DFT results

1. LaPd3Ge (space group I4mm): r²SCAN minimum palladium–germanium bond distance d_min 2.43 Å, minimum lanthanum–palladium bond distance d_min 3.09 Å
2. SnPd3Sc2 (space group P-3m1, no. 164): r²SCAN minimum scandium–palladium bond distance d_min 2.80 Å, minimum palladium–tin bond distance d_min 2.82 Å
3. Na3NpSb3Se8 (space group R-3m): r2SCAN+rVV10 minimum neptunium–selenium bond distance d_min 2.83 Å, minimum antimony–selenium bond distance d_min 2.87 Å, minimum sodium–selenium bond distance d_min 2.99 Å
4. NiMg2P (space group Amm2, no. 38): r²SCAN minimum nickel–phosphorus bond distance d_min 2.16 Å, minimum magnesium–phosphorus bond distance d_min 2.70 Å
5. CuPd6Ni5 (space group Immm, no. 71): r²SCAN minimum nickel–palladium bond distance d_min 2.58 Å, minimum palladium–copper bond distance d_min 2.61 Å
6. Sc4FePt3 (space group P4/mmm): r²SCAN minimum scandium–iron bond distance d_min 2.80 Å, minimum scandium–platinum bond distance d_min 2.81 Å
7. Cm2TeS2 (space group P-3m1, no. 164): r2SCAN+rVV10 minimum Cm–S interatomic distance 2.74 Å, minimum Cm–Te interatomic distance 3.33 Å
8. Cu2Rh3La (space group P6/mmm, no. 191): r²SCAN minimum rhodium–copper bond distance d_min 2.54 Å, minimum lanthanum–copper bond distance d_min 3.07 Å
9. PuAl2Si2 (space group Imma): r²SCAN d_NN(Si–Si) 2.42 Å, minimum aluminum–silicon bond distance d_min 2.65 Å, minimum plutonium–silicon bond distance d_min 2.93 Å
10. Sn2GaMg8 (space group C2/m, no. 12): r²SCAN minimum magnesium–gallium bond distance d_min 2.81 Å, minimum magnesium–tin bond distance d_min 2.94 Å
11. Sn4O(PO4)2 (space group P21/c): r²SCAN minimum phosphorus–oxygen bond distance d_min 1.51 Å, minimum tin–oxygen bond distance d_min 2.12 Å
12. Zn2SrAs2 (space group Pnma, no. 62): r²SCAN minimum zinc–arsenic bond distance d_min 2.47 Å, minimum strontium–arsenic bond distance d_min 3.19 Å
13. Cu6AuAl2 (space group P-1): r²SCAN d_NN(Cu–Cu) 2.52 Å, minimum copper–aluminum bond distance d_min 2.53 Å, minimum copper–gold bond distance d_min 2.65 Å
14. Mn2Al3Si2 (space group Cm): r²SCAN minimum manganese–silicon bond distance d_min 2.36 Å, minimum aluminum–silicon bond distance d_min 2.50 Å, minimum manganese–aluminum bond distance d_min 2.50 Å, d_NN(Al–Al) 2.52 Å
15. AcBa2TlO5 (space group Cmc21, no. 36): r²SCAN minimum thallium–oxygen bond distance d_min 2.13 Å, minimum actinium–oxygen bond distance d_min 2.47 Å, minimum barium–oxygen bond distance d_min 2.60 Å
16. CeOBr2 (space group P21/m, no. 11): r2SCAN+rVV10 minimum cerium–oxygen bond distance d_min 2.20 Å, minimum cerium–bromine bond distance d_min 2.96 Å